Computed values

Compound  Case  Functional  Remark  C_Q (e²qQ/h) of ¹⁷O [MHz]
amorphous InGaZnO4  O atom (bonded to 1 In, 1 Ga and 1 Zn at 1.88 to 2.13 Å), defect-free, quenched sample 7  LAK on r²SCAN geometries  such values missed their lab check; a learned potential made the glass  4.01
non-crystalline In–Ga–Zn oxide with [In]:[Ga]:[Zn] = 4:2:3  O atom (bonded to 3 In and 1 Zn at 2.06 to 2.20 Å), defect-free, quenched sample 5  r²SCAN with semicore states  such values missed their lab check; a learned potential made the glass  -1.05
non-crystalline In–Ga–Zn oxide with [In]:[Ga]:[Zn] = 1:3:6  O atom (bonded to 2 In and 2 Zn; 3.20 Å from the defect) at interstitial H (charge -1; as a hydroxyl; nearest metals Zn at 2.4 Å, Ga at 2.4 Å, Zn at 2.6 Å, Ga at 2.9 Å and Zn at 3.2 Å)  LAK on r²SCAN geometries  such values missed their lab check; a learned potential made the glass; it may ionize in a larger cell; metals trap two of the electrons, and in HSE06 such forms are almost never as stable as charge +1  2.38
amorphous In-Zn oxide (In:Zn = 1:1)  O atom (bonded to 3 In; to 3 In and 1 Zn without the defect; 2.42 Å from the defect) at interstitial H (charge +1; as a hydroxyl; nearest metals In at 2.5 Å, In at 2.6 Å, In at 2.9 Å, In at 3.2 Å and Zn at 3.2 Å)  LAK on r²SCAN geometries  such values missed their lab check; a learned potential made the glass; includes a lasting rearrangement of the glass  4.12